amorphous SiO₂ with 4.1 OH per 100 Å² of surface, MoO2Cl2 adsorbed on a full inhibitor layer of (dimethylamino)dimethyl(3,3,3-trifluoropropyl)silane (bound by SiMe2(C2H4CF3)(NMe2) + H* → SiC5H10F3* + C2H7N; 2.1 per nm²), 1.45 nm² supercell, gas pressure 10 Pa
functional: transition-state theory on rev-vdW-DF2//r²SCAN+rVV10
remark: not checked against measurements; one patch of a glass that a learned potential made; the slab has a lower form; with estimated vibrations
log10 θ_mol,eq (fractional, non-reactive) at 400 °C: -10.1